With HSE06, we obtain for Pt3GeS4 [Pmm2] a theoretical E_g of 0.00 eV.